Simulation summary

formula, symmetry, method, remark, highest zone-center phonon frequency [cm-1], experiment
orthorhombic gallium monosulfide, "Fmm2, No. 42", r²SCAN+D3(BJ), without LO-TO splitting, 367, "GaS (β, P63/mmc): highest zone-centre phonon = 359.9 cm⁻¹ (298 K, A1g mode, Raman)"
trigonal ordered Hf0.2Ti0.8S0.8Se1.2, "P3m1, No. 156", rVV10, without LO-TO splitting, 335, -